Computed values

1. clean GaAs(001)(2×4)-β2, reaction AsH3(g) → AsH2* + H* (dissociative adsorption) at the two atoms of one dimer (bare As and bare As), at a top dimer, A_cell = 2.55 nm²: RPBE//r²SCAN+rVV10 (remark: r2SCAN+rVV10 missed its lab check on barriers; a higher saddle may lie on the way; the adsorbed state is at another site) activation barrier (from the adsorbed state) 1.93 eV
2. Cl2 adsorbed on the amorphous InGaZnO4 surface carrying 6.9 OH per square nanometre, adsorbed without dissociation, 0.86/nm²: HSE06-D3//r²SCAN+rVV10 (remark: not checked against measurements; one small patch, and a learned potential made the glass; the surface is metastable, as it has a lower form) adsorption energy (negative if bound) -0.54 eV
3. gas-phase reaction WO2I → WOI + O: a collision-limit estimate on CCSD(T)//PBE0-D3(BJ) with Lindemann falloff (remark: not checked against measurements) log10 of an upper bound on the rate constant in s⁻¹ (300 °C, in 100 Pa of N2) -47.7
4. hcp Ru (P63/mmc), tantalum-vacancy complex (Ta_Ru–Va_Ru), in the lowest-energy configuration along its migration path: PBEsol (remark: a rival form or path lies close; this method missed its lab check) relaxation volume -0.3 Å³
5. non-crystalline In–Ga–Zn oxide with [In]:[Ga]:[Zn] = 1:1:4, random atom, in the absence of defects: LAK ΔSCF on r²SCAN geometries (remark: not checked against measurements; a learned potential made the glass) core-level O 1s binding-energy shift (relative to its element's mean in the defect-free film, mean over the 6 sites where it's bonded to 1 Ga and 2 Zn) -0.09 eV, core-level O 1s binding-energy shift (relative to its element's mean in the defect-free film, mean over the 4 sites where it's bonded to 1 Ga and 3 Zn) 0.11 eV, core-level O 1s binding-energy shift (relative to its element's mean in the defect-free film, mean over the 4 sites where it's bonded to 1 In, 1 Ga and 1 Zn) -0.09 eV, core-level O 1s binding-energy shift (relative to its element's mean in the defect-free film, mean over the 4 sites where it's bonded to 1 In and 3 Zn) -0.03 eV, core-level O 1s binding-energy shift (relative to its element's mean in the defect-free film, mean over the 4 sites where it's bonded to 4 Zn) -0.25 eV, core-level Zn 2p binding-energy shift (relative to its element's mean in the defect-free film, mean over 8 sites) 0.03 eV
6. tetragonal PbTiO3(001) film (space group P4mm) between two short-circuited SrO-terminated SrRuO3(001) electrodes, 17 cation planes thick, ending in TiO2, cubic perovskite SrRuO3 strained to fit the film, abrupt single-domain model, with Al in place of all the outermost cations at its top interface, polarized toward the top interface: r²SCAN+rVV10 (remark: the same calculation in HSE06 missed its lab check; carriers spilled into the film in r2SCAN+rVV10, so barriers and fields reflect a pinned band edge, not the interface) electron barrier (interface that the polarization points away from) 2.10 eV, electron barrier (interface that the polarization points toward) 1.11 eV, hole barrier (interface that the polarization points away from) -0.09 eV, hole barrier (interface that the polarization points toward) 0.89 eV
7. formation of the weakly bound complex GeH2⁺ plus free GeH3 and 2 outgoing electrons by electron impact on gas-phase GeH2(GeH3): B2GP-PLYP-D3(BJ)//ωB97X-D3(BJ) (remark: not checked against measurements) thermochemical threshold energy at 0 K 10.75 eV
8. diamond cubic Si (Fd-3m), Pt on Si's site, net spin 0 μB at charge 0 and 1 μB at charge -1: r²SCAN (remark: the spin is unsure; the carrier changes its orbital on the way; such barriers missed their lab check, and real ones can be far lower) Marcus capture barrier (electron capture at charge 0) 0.00 eV